clean m-WO3(001), etch step HCl(g) → Cl (on 1 W) + H (on 1 O) (HCl splitting its H-Cl bond, starting over W and O), surface unit cell of 1.08 nm² by r²SCAN+rVV10 (remark: not checked against measurements) -> activation energy Ea, referenced to the adsorbed state 0.02 eV, transition-state energy relative to the separated reactants -0.63 eV, reverse reaction barrier 0.06 eV, maximum energy climb along the reaction path, from any state to a later one 0.02 eV
amorphous HfO2 surface with an OH density of 6.7 nm⁻², reaction GaMe3 → GaMe2* + Me* (GaMe3 = trimethylgallium), 1.19 nm² surface unit cell by r²SCAN+rVV10 (remark: one patch of a glass that a learned potential made) -> d_Ga-O (new bond, product state) 2.03 Å, d_C-Hf (new bond, product state) 2.33 Å
a-InGaZnO4 (low density, 5.53 g/cc), O atom (bonded to 3 In and 1 Ga; 3.03 Å from the defect) at interstitial H (charge -1; as a hydroxyl; nearest metals Zn at 2.3 Å, In at 2.5 Å, In at 2.6 Å, In at 3.0 Å and Ga at 3.5 Å) by HSE06 on r²SCAN geometries (remark: such values missed their lab check; a learned potential made the glass; metals trap two of the electrons, and in HSE06 such forms are almost never as stable as charge +1; includes a lasting rearrangement of the glass) -> ¹⁷O quadrupolar coupling constant C_Q -2.91 MHz
clean copper (111) surface, reaction Ru(EtCp)2 → C14H17Ru* + H* (by C-H scission; Ru(EtCp)2 = bis(ethylcyclopentadienyl)ruthenium) at a full inhibitor layer of hexanethiol (bound by HexSH → C6H13S* + ½ H2; 6.1 per nm²), 1.48 nm² surface unit cell by rev-vdW-DF2//r²SCAN+rVV10 (remark: not checked against measurements; a surface atom is drawn up, over an unknown barrier; from a constrained structure, not a true saddle) -> transition-state energy relative to the separated reactants 5.69 eV, activation energy Ea referenced to the adsorbed state 6.06 eV, change in transition-state energy on inhibition, inhibited minus uninhibited, most favourable site on each surface 5.35 eV
H-covered Si(001)-(2×1) whose reaction site has one P atom directly underneath, reaction PH3(g) + H* → PH2* + H2(g) (exchange with a surface group; the two bonds swap partners) at a surface Si atom, surface cell area 2.36 nm² by RPBE//r²SCAN+rVV10 (remark: not checked against measurements) -> Ea (relative to the adsorbed state) 1.78 eV, transition-state energy relative to the separated reactants 1.99 eV, activation energy of the reverse reaction starting from the adsorbed products 2.02 eV, overall activation energy, largest rise from any state to a later one, with desorption included 1.99 eV
hydroxylated α-cristobalite SiO2(101) (single silanols, 4.9 OH/nm²), C atom (in C2H6GaO3; bonded to 2 H, O and Ga) of the adsorbed product of the step O-GaMe2* + O3 → O-GaMe(CH2-OOOH)* (earlier: GaMe3 binds at O-H and loses Me as CH4), surface coverage 0.61 nm⁻² by r²SCAN ΔSCF on r²SCAN+rVV10 geometries (remark: not checked against measurements; the product may have lower forms) -> C 1s BE shift relative to C coordinated to 3 H and one Ga in trimethylgallium (TMG) vapor 1.16 eV, initial-state part of the C 1s shift (relative to C bonded to 3 H and Ga in gaseous GaMe3) 1.96 eV, final-state (screening) part of the C 1s shift (relative to C bonded to 3 H and Ga in gaseous GaMe3) -0.80 eV
polar orthorhombic (Pca21) ZrO2 with Ta on 12.5% of the cation sites and N on 6.25% of the anion sites, stress-free, one quasi-random Zr28Ta4O60N4 cell, uniform polarization reversal through the tetragonal structure by r²SCAN+rVV10 (remark: this method missed its lab check; real films switch at far lower fields) -> theoretical intrinsic coercivity from the steepest slope of the polarization-reversal path, forward 8.5 MV/cm, ideal coercive field from the steepest point of the switching energy profile, backward 12.0 MV/cm
thermal ALD of Rh on Rh(211) using Rh(C2H4)2(acac) and O2, doses: 10 Pa for 2 s then 100 Pa for 10 s, with 5 s purges, acac: acetylacetonate by a mean-field microkinetic model on rev-vdW-DF2 (worse than guessing on published processes) (remark: this model missed its lab check; every site acts as a step edge in the model; the model has no sink for the precursor's carbon, so any that stays limits growth; saturation is unsure, as dense layers rebuild the surface; self-limited growth) -> net Rh loading per cycle at T = 200 °C 3.1 atoms/nm², net Rh loading per cycle at T = 300 °C 3.8 atoms/nm², net Rh loading per cycle at T = 400 °C 2.9 atoms/nm²